Computed values

formula & space group & case & theory & remark & result & measured \\
\hline
Ir₂Si & Pnma & - & PBEsol & - & modulus of elasticity in shear 121 GPa; Young's modulus E 321 GPa & - \\
SrNiIn₄ & Cmcm & (112) surface plane & RPBE & - & DFT (RPBE) adsorption energy for N* 0.56 eV & - \\
U₂C₂Se & P3̄m1 & - & r²SCAN+rVV10 & - & ΔH_f -0.6 eV/atom & - \\
Ti2SbTe2 & R-3m & - & r²SCAN+D4 & - & E_exf 19.94 meV Å⁻² & - \\
Y₅Bi₄Te & I4/m & (310) surface plane & r²SCAN+rVV10 & - & work function φ 3.6 eV & - \\
RuSbS & P21/c & - & r²SCAN+rVV10 & - & bulk modulus 148 GPa & - \\
Hf4BN2 & C2/m & (001) surface & r2SCAN & on (001), with the saddle 0.69 eV below the gas & ΔE‡_diss from NH₃(g) (r²SCAN) 0.00 eV & - \\
Hf₃P & P4₂/n & - & r2SCAN & - & volume per atom 19 Å³/atom & - \\
A15 W & - & isolated Cu solute atom & r2SCAN & - & solution energy of Cu 1.18 eV; solution energy of Cu at the solubility limit 1.18 eV; change in supercell volume due to one Cu atom -4.9 Å³; solution enthalpy difference (at saturation minus from the element) 0.00 eV & - \\
Er2CoAl4Ge2 & I4/mmm & - & r2SCAN & - & ΔH_f -0.7 eV/atom & - \\
Ag₂ZnGeS₄ & I4̄2m & - & HSE06 & - & calculated direct gap E_g^dir 1.72 eV; calculated energy gap including spin-orbit interaction 1.71 eV & band gap 2.5 eV (tetragonal) \\
Pt₂CuSn & P4/mmm & - & r2SCAN & - & ρ 15.28 g/cc; energy above the convex hull of competing phases 60 meV atom⁻¹; E_coh 4.97 eV/atom; N(E_F) 0.29 per eV per atom & - \\
Cu₃FeS₄ & I4̄2m & - & r2SCAN & - & ΔH_f -0.4 eV/atom & - \\
InTe₂Se & P2₁/m & - & rev-vdW-DF2 & - & calculated band-gap energy 0.0 eV & - \\
β-As₂Te₃ & R3̄m & - & vdW-DF-cx & - & ΔH_f 0.0 eV/atom & As2Te3 (C2/m): formation enthalpy -9 kcal/mol (298 K) \\
LaPdAs & P6₃/mmc & - & r2SCAN & - & bulk modulus 99 GPa & - \\
Ag₁₆PdSn₇Se₁₆S₈ & P1 & - & r²SCAN+rVV10 & - & bulk modulus 43 GPa & - \\
KSnSb & P6₃mc & - & r²SCAN+rVV10 & - & flatness of the Wulff polyhedron 1.085; weighted surface energy of the Wulff shape 0.51 J/m^2 & - \\
V4SiSb2 & I4/mcm & - & r2SCAN & - & magnetic moment 0.0 Bohr magnetons per atom & - \\
Ni₂Mn₃O₈ & C2/m & (100) surface plane & the study of adsorption in HSE06 (starting from r²SCAN's structures) & - & adsorption energy E_ads of H at the HSE06 level -0.70 eV & - \\
SrCu₅P₃ & Cmcm & - & r2SCAN & - & volume per atom 15 Å³/atom & - \\
Pb4TiO6 & Cc & - & HSE06 & - & calculated direct gap E_g^dir 3.37 eV & - \\
Sc₄Tc₆Si₈P & P1 & spin polarization neglected & r2SCAN & - & ΔH_f -0.7 eV/atom & - \\
Rb₃V₅O₁₄ & P31m & - & r²SCANh & - & calculated band-gap energy 3.3 eV & - \\
Mn₂Pt₆B & Fm3̄m & (100) surface plane & r2SCAN & - & surface energy 1.9 J/m^2 & - \\
ZnZrN₂ & Pna2₁ & - & r²SCAN+rVV10 & - & bulk modulus 142 GPa & - \\
Nb₂S₃ & P2₁/m & - & r2SCAN & - & ρ 5.14 g/cc; energy above the convex hull of competing phases 80 meV atom⁻¹; E_coh 5.61 eV/atom; N(E_F) 0.43 per eV per atom & Nb2S3 (phase not stated): density 6 g/cm³ (x-ray) \\
Nd2MnN3 & Immm & - & r2SCAN & 4f moments left out & magnetic moment 0.0 Bohr magnetons per atom & - \\
Cs₂GeI₄ & I4/mmm & - & HSE06+D3 & - & volume per atom 45 Å³/atom & - \\
Ti3GeN2 & P63/mmc & - & r2SCAN & - & mean linear thermal expansion coefficient at 300 K within the full quasi-harmonic approximation (r2SCAN) 9.5 ppm/°C; fraction of the positive contribution to thermal expansion canceled by modes with negative Grüneisen parameters at 300 K (r2SCAN) 0.00 % & - \\
Tl₃PbBi & C2/m & (101) surface plane & r²SCAN+rVV10 & - & surface energy 0.5 J/m^2 & - \\
Na2ZrGe2O7 & P-1 & - & r2SCAN & - & magnetic moment 0.0 Bohr magnetons per atom & - \\